DFT results

HfF4 (bulk) [C2/c], etch reaction HfF4(s) + 4 HCOOH(g) → Hf(HCOO)4(g) + 4 HF(g) by RPBE//r2SCAN+rVV10 (remark: only r2SCAN+rVV10 has a lab check's verdict) → overall reaction energy, normalized per atom removed 2.19 eV
bulk HfF4 [C2/c], etch reaction HfF4(s) + Hacnac(g) → HfF3(acnac)(g) + HF(g) (acnac = 4-iminopent-2-en-2-olate) by rev-vdW-DF2//r2SCAN+rVV10 (remark: only r2SCAN+rVV10 has a lab check's verdict) → overall reaction energy, normalized per atom removed 1.83 eV
α-AlF3 (01-12) surface with one additional AlF3 unit on it, reaction Al* + 3 F* + NH3(g) → AlF3(NH3)(g) at the added Al atom (originally bonded to 5 F), 1.92 nm² cell by r2SCAN+rVV10 (remark: not checked against measurements) → overall reaction energy, normalized per atom removed 1.64 eV
clean (0001) facet of α-Al2O3, reaction Al* + 3 H(Me2amd)(g) → Al vacancy holding 3 H + Al(Me2amd)3(g) (Me2amd = N,N'-dimethylacetamidinate) at a top Al atom (originally bonded to 3 O), 1.37 nm² cell by r2SCAN+rVV10 (remark: this method missed its lab check on which materials etch) → overall reaction energy, normalized per atom removed -1.08 eV
F-terminated m-HfO2(-111) (18.3 F nm⁻²), reaction Hf* + 4 F* + CH4(g) → Hf vacancy + HfF3(CH3)(g) + HF(g) at a top Hf atom (originally bonded to already come out onto the surface, 6.3 Å from its site, and has 6 F), in a rebuilt form of the surface, 1.31 nm² cell by rev-vdW-DF2//r2SCAN+rVV10 (remark: r2SCAN+rVV10 missed its lab check on which materials etch; the surface has many rebuilt forms, and lower ones may exist; the surface is metastable, as it has a lower form) → overall reaction energy, normalized per atom removed 4.45 eV
bare wurtzite ZnO(10-10), reaction Zn* + 2 Hacnac(g) → Zn vacancy holding 2 H + Zn(acnac)2(g) (acnac = 4-iminopent-2-en-2-olate) at a top Zn atom (originally bonded to 3 O), 1.34 nm² cell by HSE06-D3(BJ)//r2SCAN+rVV10 (remark: r2SCAN+rVV10 missed its lab check on which materials etch) → overall reaction energy, normalized per atom removed -0.68 eV
fivefold site of ScF3(100), reaction Sc* + 3 F* + 3 Si(CH3)3(OCH3)(g) → Sc vacancy + Sc(OCH3)3(g) + 3 SiF(CH3)3(g) at a top Sc atom (originally bonded to 5 F), 1.62 nm² cell by ωB97M-V//r2SCAN+rVV10 (remark: r2SCAN+rVV10 missed its lab check on which materials etch; the vacancy's form may be peculiar to r2SCAN+rVV10) → overall reaction energy, normalized per atom removed 5.50 eV
bulk MnCl2 [R-3m], etch reaction MnCl2(s) + Hacac(g) → MnCl(acac)(g) + HCl(g) by RPBE//r2SCAN+rVV10 (remark: only r2SCAN+rVV10 has a lab check's verdict) → overall reaction energy, normalized per atom removed 0.90 eV
β-ZrF4(100) + 1 ZrF4 unit, reaction Zr* + 4 F* + C2H6(g) → ZrF3(C2H5)(g) + HF(g) at the added Zr atom (originally bonded to 6 F), 1.54 nm² cell by rev-vdW-DF2//r2SCAN+rVV10 (remark: r2SCAN+rVV10 missed its lab check on which materials etch) → overall reaction energy, normalized per atom removed 3.72 eV